Simulation summary

Q: What does PET-OMat-S (machine-learned potential) give for MnFe4Co15 (P4/mmm, #123)?
A: The single-crystal elastic constant C44 is 120.8 GPa, the Poisson's ratio (Voigt–Reuss–Hill average) is 0.270, the longitudinal sound velocity v_l (polycrystalline) is 5.317 km s⁻¹, the S-wave velocity of the polycrystalline material is 2.985 km s⁻¹ and the Debye characteristic temperature from elastic data is 444.2 K.

Task: estimate the LDA result for Y3Hg2Al7 (R-3m, #166).
Answer: density of states within about 0.4 eV of the Fermi energy 0.365 states/eV per atom

Task: estimate the r2SCAN result for IrCoPbO6 (P-31c, #163).
Answer: average volume per atom 12.0 Å³/atom

Q: What does HSE06+D3(BJ) give for Lu2Br5 (P21/m, #11)?
A: The theoretical energy band gap is 0.00 eV.

Task: estimate the PBEsol result for VTi2Si2C5 (P3m1, #156) ((11-20) biaxial strain, ε = -1.5%).
Answer: magnetic moment per atom 0.00 μ_B/atom

Task: estimate the HSE06 result for SiC2N4 (Pn-3m, #224) ((001) biaxial strain, ε = +3%).
Answer: average volume per atom 20.6 Å³/atom

Q: What does r2SCAN+D4 give for In2SeS (P-6m2, #187)?
A: The average volume per atom is 28.3 Å³/atom.

Q: What does r2SCAN give for CoNiInSb (Pmma) (+3% biaxial strain in the (100) plane)?
A: The magnetic moment per atom is 0.29 μ_B/atom.